Simulation summary

Crystal  Symmetry  System  Method  Remark  Result
unfunctionalized TiN(100)  -  ordered monolayer of the alkyne C20H38 (R-C≡CH → RCC* + ½ H2, R = octadecyl), 2-molecule cell, 4.48 molecules/nm²  BEEF-vdW on rev-vdW-DF2 geometries  not checked against measurements  grafting energy per molecule from the vapour onto the ungrafted surface (favourable when negative) -1.58 eV; work function of the surface without the monolayer 3.14 eV
Co on Pd's site in free-standing monolayer PdS2 (pentagonal)  -  -  rev-vdW-DF2  -  preferred charge state when the Fermi level lies at the middle of the band gap 0.00 e
surface reaction CHC* → C2* + H* on CsCl-type RuSi (110), Ru/Si-terminated, carrying 14.4 Si per nm² beforehand  -  periodic surface cell of 0.97 square nanometres  harmonic transition-state theory on RPBE//rev-vdW-DF2  the surface itself rearranges; the barrier may be too high, as the path starts above the reactants' lowest state  log10 of the site-normalized backward rate constant in s⁻¹ at unit coverages, 300 °C 2.7
dissociative splitting of N₂(ads) to 2 N(ads) over Si-terminated Mo₅Si₃ (110)  -  -  r2SCAN+rVV10//rev-vdW-DF2  not checked against measurements  ΔE_rxn (species adsorbed separately) -1.63 eV
amorphous As2Se3  -  reaction As-As + HF → As-F + H-As of one molecule with one As-As bond, at the bond with the lowest transition state found  r2SCAN on r2SCAN+rVV10 geometries  barely checked against measurements; a learned potential made the glass; probably about 0.2 eV too low, to judge by coupled cluster on molecules  barrier to reaction from the molecule's energetically most favourable state beside the bond 1.22 eV
aqueous cleavage of the Si-H bond of Si(OSiH3)(SiH3)2-H (a cluster model of silicon's native oxide) by acid hydrolysis with H3O⁺  -  3 extra explicit H2O, [etchant] = 1 M, associative alternative to the lowest pathway found  DLPNO-CCSD(T)/CBS//B3LYP-D4 plus ωB97M-V/SMD solvation  this method missed its lab check; a structure keeps a stray imaginary mode; probably too high, as the hydronium must stay beside the bond  overall free-energy barrier ΔG‡ (25 °C, largest climb from the reactants or any earlier minimum) 139.0 kJ/mol
Ti₂AlC  P6₃/mmc  Clᵢ center, energetically preferred site, Cl with 2 Ti and 3 Al neighbors  DFT-r2SCAN  rough, from a coarse k-mesh  relaxation volume ΔV_rel 10.6 Å³
amorphous In-Ga-Zn oxide (In:Ga:Zn = 3:2:1)  -  O atom (bonded to 1 In, 1 Ga and 1 Zn; to 2 Ga and 1 Zn without the defect; 2.89 Å from the defect) at an O vacancy with one H 2.3 Å away (charge -1; as H on metal; the missing O was bonded to 2 In and 2 Ga; the metals nearest to the vacant site are In at 1.8 Å, Ga at 2.2 Å, In at 2.4 Å, Ga at 2.4 Å and In at 2.8 Å)  DFT-r2SCAN  such values missed their lab check; a learned potential made the glass; metals trap two of the electrons, and in HSE06 such forms are almost never as stable as charge +1  electric quadrupole coupling constant C_Q of the O-17 nucleus 4.42 MHz; quadrupole asymmetry parameter η 0.23